compound & case & method & remark & total integrated IR intensity of their stretching bands after the step (out-of-plane polarization) [km/mol] \\
\hline
hydroxylated monoclinic HfO2(-111), with 2.3 terminal OH and 2.3 bridging OH per nm² & those unreacted O-H bonds that were held in place (4 per cell) around the step OH* + aniline → NHPh* + H2O, 1.3 nm² cell & finite-field PBEsol & not checked against measurements; the product may have lower forms; each bond is taken as a local mode & 72 \\